First-principles data

We ran r2SCAN+SOC on Ba2Ca2GaSn (space group P-1) (remark: doubtful: it includes the strain energy of another functional's geometry) and found that its energy of mixing from BaCaGa and BaCaSn in the C2/m structure is -4.997 meV/atom.